{"formula": "tetragonal Sc2Mg2Tc", "sg": "I4/mmm, no. 139", "xc": "DFT-r2SCAN", "average QTAIM atomic volume of Sc [Å3]": 13.1, "average QTAIM atomic volume of Mg [Å3]": 22.6, "average QTAIM atomic volume of Tc [Å3]": 32.8}
{"formula": "tetragonal La2Pd3CuSb4", "sg": "P-4m2, no. 115", "xc": "DFT-r2SCAN", "resistivity × MFP, worst axis [×10⁻¹⁶ Ω m²]": 30.6}
{"formula": "MgNi2O4", "sg": "Pbcm", "xc": "r2SCAN+U", "site-resolved magnetic moment (Ni) [μB]": 1.03}
{"formula": "orthorhombic Zr3Zn3Al2", "sg": "Cmcm, no. 63", "xc": "DFT-r2SCAN", "reflectance at a wavelength of 450 nm [%]": 41, "reflectance at a wavelength of 550 nm [%]": 47, "reflectance at a wavelength of 633 nm [%]": 53, "reflectance at a wavelength of 650 nm [%]": 55}
{"formula": "trigonal YTiSbO6", "sg": "P312, no. 149", "xc": "DFT-r2SCAN", "⟨q_Bader⟩(Y) [e]": 2.36, "⟨q_Bader⟩(Ti) [e]": 2.36, "⟨q_Bader⟩(Sb) [e]": 3.08, "⟨q_Bader⟩(O) [e]": -1.30}
{"formula": "orthorhombic Na2Pd3S4", "sg": "Fddd, no. 70", "xc": "DFT-r2SCAN", "m_e* [m₀]": 0.94}
{"formula": "Mn3Fe", "sg": "Pmmm", "xc": "r2SCAN + SOC", "total spin magnetisation (μ₀M_spin) [T]": 1.23}
{"formula": "CsSnBi", "sg": "P63mc", "xc": "r2SCAN+rVV10", "modulus of rigidity (G) [GPa]": 12.2, "elastic modulus (E) [GPa]": 31.1, "ν": 0.27, "crystal density [g/cc]": 5.96, "bulk modulus B [GPa]": 22.5, "universal elastic anisotropy index": 0.22}
{"formula": "triclinic Rb2AgPSe4", "sg": "P-1, no. 2", "xc": "r2SCAN+rVV10", "centre of gravity of the occupied Se 4p states with respect to the top of the valence band [eV]": -2.11}
{"formula": "C6H8ClNO2", "sg": "P21/c", "xc": "r2SCAN+rVV10", "heat of formation [eV per atom]": -0.4}
{"formula": "orthorhombic RbZnBr3", "sg": "Cmc21, no. 36", "xc": "r2SCAN+rVV10", "convex hull distance ΔE_hull [meV/atom]": 9, "cohesive energy E_c [eV per atom]": 2.82, "crystal density [g/cc]": 4.04}
{"formula": "BaMg2Cl6", "sg": "P-31m", "xc": "r2SCAN+rVV10", "convex hull distance ΔE_hull [meV/atom]": 35, "cohesive energy E_c [eV per atom]": 3.99, "crystal density [g/cc]": 2.74}